Simulation summary

Formula	Space group	System	Method	Remark	Result
ZrNb4VN6	P3m1	-	r²SCAN	-	electronic density of states near the Fermi level (within about 0.4 eV) 0.524 states/eV per atom
ordered Ge0.75Si1.25C	Pm	+1.2% biaxial strain parallel to (100)	PBE	-	electronic density of states near the Fermi level (within about 0.4 eV) 0.178 states/eV per atom; average in-plane stress (tensile positive) 2.000 GPa
LiAlNi4Se8	F-43m	-	PBEsol	-	electronic density of states near the Fermi level (within about 0.4 eV) 0.607 states/eV per atom
Mo3ReS4Se4	P3m1	-	LDA	-	electronic density of states near the Fermi level (within about 0.4 eV) 0.258 states/eV per atom
Zr3CN2	C2/m	on the lattice of Ti3CN2	r²SCAN	-	electronic density of states near the Fermi level (within about 0.4 eV) 0.216 states/eV per atom
Ta2ZrCN2	Cm	lattice parameters set to Ta2NbCN2 values	SCAN	-	electronic density of states near the Fermi level (within about 0.4 eV) 0.374 states/eV per atom
Mo3SnTe8	Pmm2	-	rev-vdW-DF2	-	electronic density of states near the Fermi level (within about 0.4 eV) 0.386 states/eV per atom
ordered Nb0.5Ta0.5VO4	Pm	+1.5% biaxial strain parallel to (001)	revPBE	-	electronic density of states near the Fermi level (within about 0.4 eV) 0.381 states/eV per atom; spin polarization near E_F 78.71 %; largest atomic spin magnetic moment 1.825 μ_B
Ba3HfPb2O9	P4/mmm	-	WC	doubtful	electronic density of states near the Fermi level (within about 0.4 eV) 0.057 states/eV per atom
CuNi2O3	C2/m	under uniaxial strain of -1.6% in the [001] direction	PBEsol	doubtful	electronic density of states near the Fermi level (within about 0.4 eV) 0.473 states/eV per atom
TiMo3Se4Te4	P3m1	-	LDA	-	electronic density of states near the Fermi level (within about 0.4 eV) 0.321 states/eV per atom
SnReS2Te2	Pmn2_1	-	r2SCAN+D3(BJ)	-	electronic density of states near the Fermi level (within about 0.4 eV) 0.460 states/eV per atom
Ti2MoCN2	P-3m1	-	PBEsol	-	electronic density of states near the Fermi level (within about 0.4 eV) 0.400 states/eV per atom
La4Mn3FeSi4	Pmm2	-3% biaxial strain in the (001) plane	PBEsol	-	electronic density of states near the Fermi level (within about 0.4 eV) 0.827 states/eV per atom; spin polarization near E_F -31.13 %; largest atomic spin magnetic moment 1.847 μ_B; E_strain 12.48 meV per atom; average in-plane stress (tensile positive) -3.568 GPa
EuSn3	P4/mmm	-	optB88-vdW+U	-	electronic density of states near the Fermi level (within about 0.4 eV) 0.411 states/eV per atom; largest atomic spin magnetic moment 6.717 μ_B
NiSe2	Pa-3	-3% biaxial strain parallel to (111)	LDA	-	electronic density of states near the Fermi level (within about 0.4 eV) 0.574 states/eV per atom
NbMo3S8	Pmm2	-	PBE	doubtful	electronic density of states near the Fermi level (within about 0.4 eV) 0.237 states/eV per atom
Co5Pd3SiGe3	P3m1	-	PBEsol	-	electronic density of states near the Fermi level (within about 0.4 eV) 0.796 states/eV per atom; spin polarization near E_F -14.83 %; largest atomic spin magnetic moment 0.612 μ_B
Pd3Rh3SbBi5	Cm	under uniaxial strain of -1.2% in the [010] direction	PBE	-	electronic density of states near the Fermi level (within about 0.4 eV) 0.587 states/eV per atom; E_strain 0.778 meV per atom; σ_uniaxial (tensile > 0) -0.753 GPa
YTaFe4	P-6m2	FM	revPBE	-	electronic density of states near the Fermi level (within about 0.4 eV) 0.953 states/eV per atom; spin polarization near E_F -9.89 %; largest atomic spin magnetic moment 1.971 μ_B
Ge2SiC	Pmm2	-	PBEsol	-	electronic density of states near the Fermi level (within about 0.4 eV) 0.147 states/eV per atom
TaWMo2S8	Imm2	+1.2% biaxial strain parallel to (010)	r2SCAN+D3(BJ)	-	electronic density of states near the Fermi level (within about 0.4 eV) 0.195 states/eV per atom; E_strain 4.671 meV per atom; average in-plane stress (tensile positive) 3.341 GPa
PbSi5C5Sn	P3m1	on the lattice of GeSi5C5Sn	PBE	-	electronic density of states near the Fermi level (within about 0.4 eV) 0.174 states/eV per atom
ordered Hf0.25Zr0.75Si	Pmmn	-	optB88-vdW	-	electronic density of states near the Fermi level (within about 0.4 eV) 0.458 states/eV per atom
Ruddlesden–Popper Sr2FeO3F	-	opposite spins on successive (001) layers	PBEsol	doubtful	electronic density of states near the Fermi level (within about 0.4 eV) 0.314 states/eV per atom
Pd2Au2In3Sn	Amm2	+2.4% uniaxial strain along [001]	LAK	-	electronic density of states near the Fermi level (within about 0.4 eV) 0.304 states/eV per atom
AuAg9In2	Cmmm	+1.12% [001]/[010] shear strain	LDA	-	electronic density of states near the Fermi level (within about 0.4 eV) 0.294 states/eV per atom
Ti8CN7	Cmmm	+3% equibiaxial strain in (001), other strain components zero	r²SCAN	-	electronic density of states near the Fermi level (within about 0.4 eV) 0.421 states/eV per atom; E_strain 34.87 meV per atom; average in-plane stress (tensile positive) 18.25 GPa
WNb2ReS8	Pmm2	-	LDA	-	electronic density of states near the Fermi level (within about 0.4 eV) 0.272 states/eV per atom
Hf2ZrSnSe8	P2/m	on the lattice of Hf2ZrSnS8	PBE+D3(BJ)	-	electronic density of states near the Fermi level (within about 0.4 eV) 0.170 states/eV per atom
Li2MnCr3O8	P63mc	on the lattice of Li2MnV3O8	PBE	-	electronic density of states near the Fermi level (within about 0.4 eV) 0.364 states/eV per atom; spin polarization near E_F 98.10 %; largest atomic spin magnetic moment 3.311 μ_B
HfW4NbC6	P3m1	lattice parameters set to HfTa4NbC6 values	LDA (VWN)	-	electronic density of states near the Fermi level (within about 0.4 eV) 0.450 states/eV per atom